[r²SCAN] NbFe6Ge6 (Immm): formation energy per atom = -0.1 eV atom⁻¹
[r²SCAN] KLaNb4O12 (No. 38): formation energy per atom = -3.0 eV atom⁻¹
[r²SCAN] ZrNbFe3Rh (No. 160): bulk modulus B0 = 170 GPa
[the study of adsorption in HSE06+D4 (starting from r2SCAN's structures)] InGa3O6 (P-1), (010) surface: HSE06-D4 adsorption energy of CO = -0.33 eV
[r²SCAN] FeNiPt2 (No. 123), (212) facet: surface energy = 2.1 J m⁻²
[r²SCAN] Gd4Y12O23 (P1), neutral Gd vacancy: ΔM_tot per vacancy = 6 μ_B
[r²SCAN] Ta8AsS (No. 51), (001) facet: electron work function = 4.4 eV
[HSE06] Mg6TiSe8 (No. 225): theoretical bandgap energy = 1.7 eV
[r²SCAN] AgAl3P2S2 (Pmc21): formation energy per atom = -0.8 eV atom⁻¹
[r²SCAN] LaSi2 (lanthanum disilicide) (No. 131): average volume per atom = 22 Å³/atom
[PET-MAD corrected by LAK, by classical dynamics] Ba2BiNbO6 (No. 36), element: O, temperature: 1200, vacancies: 2: base-10 logarithm of the oxygen tracer diffusivity D* (or its upper bound) at 1200 K and 2% vacancies on the O sublattice, by MD using a DFT-corrected machine-learning potential = -5.96 cm²/s, base-10 logarithm of the oxygen ion conductivity (or its upper limit) at 1200 K with 2% vacancies on the oxygen sublattice from molecular dynamics using a DFT-corrected interatomic potential = -0.39 S/cm, activation energy for O diffusion with 2% O vacancies from MD with a DFT-corrected potential = 0.55 eV
[r2SCAN+rVV10] MgSnF6 (magnesium hexafluorostannate) (No. 163): calculated density = 4.34 g/cm3, energy relative to competing phases = 7 meV per atom, E_coh per atom = 4.50 eV atom⁻¹
[r2SCAN+rVV10] RuBi2 (No. 58), (110) facet: surface energy = 1.2 J m⁻²
[r²SCAN] ThHf24Si7O64 (No. 111): magnetic moment per atom = 0.0 μB per atom
[HSE06] KTlTa2Te2O12 (Imm2): average volume per atom = 15 Å³/atom
[r2SCAN+rVV10] ZrBi (No. 194): theoretical bandgap energy = 0.0 eV
[r²SCAN] Zn7BeTeSe7 (No. 160): formation energy per atom = -0.8 eV atom⁻¹
[r²SCAN] Co2Ni2Cu (I4/mmm), elements: metals: lowest antisite pair formation energy = 0.23 eV
[r²SCAN] Ba4Pb2CuTi4TaNb2O22 (No. 123): theoretical bandgap energy = 0.9 eV
[HSE06] GeAs2O7 (No. 14): theoretical direct band gap = 4.67 eV, theoretical band gap including spin-orbit coupling = 4.58 eV
[r2SCAN+U] Ba2Sr2BiNi8V7O32 (No. 1): largest atomic magnetic moment = 1.69 μ_B, μ_0M_s = 0.00 T, energy gain of the FM state over the most stable alternative spin configuration = -12 meV per magnetic atom
[r2SCAN+rVV10] HgBeTe2 (No. 122): energy relative to competing phases = 13 meV per atom
[HSE06] Ac2MgGeO6 (No. 36): average volume per atom = 15 Å³/atom
[r²SCAN] In2O3 (indium(III) oxide) (No. 148), (12-32) facet: surface energy = 1.4 J m⁻²
[r²SCAN] Ir3GeSi2 (No. 62): calculated density = 13.41 g/cm3, energy relative to competing phases = 2 meV per atom, E_coh per atom = 6.37 eV atom⁻¹, density of states at the Fermi level = 0.37 per eV per atom
[r²SCAN] CuMg2InSe4 (Cm): high-frequency dielectric constant ε∞ (r2SCAN) = 7.46
[r²SCAN] LaGa6 (No. 63): magnetic moment per atom = 0.0 μB per atom
[r²SCAN] Ti2RuAu2 (No. 139): calculated density = 12.36 g/cm3, energy relative to competing phases = 112 meV per atom, E_coh per atom = 5.02 eV atom⁻¹, density of states at the Fermi level = 0.73 per eV per atom
[HSE06] ordered Sr0.25Ca0.75Se (No. 166): theoretical bandgap energy = 3.0 eV
[r²SCAN] W35C37H (No. 156), no spin: formation energy per atom = -0.1 eV atom⁻¹
[a learned potential, on slabs that it relaxed and DFT didn't] CaScSb (No. 129): Wulff-averaged surface energy from slabs optimized by a machine learning interatomic potential without DFT relaxation = 0.80 J m⁻², percentage area of the dominant form in the equilibrium habit, from slabs optimised with a machine-learned interatomic potential and not DFT = 48 %, equilibrium crystal shape (ECS) flatness (slabs relaxed by ML potential, not DFT) = 1.51, equilibrium morphology elongation (slabs optimised with an ML potential, not with DFT) = 1, ECS sphericity from MLFF-relaxed slabs without DFT relaxation = 0.89
[r2SCAN+rVV10] Ba3Pt2 (No. 148), (0001) facet: electron work function = 2.2 eV